Computed values

compound; space group; theory; result
Sc5 Te2; Cmcm, No. 63; r²SCAN; mean atomic volume 23.1 A^3/atom
O8 Os1 S2 Tl1; C2/m, No. 12; r²SCAN; magnitude of the Os spin magnetic moment with spin-orbit coupling 0.49 Bohr magnetons
Ce2Zn6Ge3; P-62m; r²SCAN; "reflectivity at 450 nm 58 %; reflectivity at 550 nm 59 %; reflectivity at 633 nm 58 %; reflectivity at 650 nm 57 %"
Ga1 Sb1 Sr1; Pnma, No. 62; r2SCAN+rVV10; "interband imaginary permittivity ε″ at 3 eV 14; interband imaginary permittivity ε″ at 5 eV 6.4"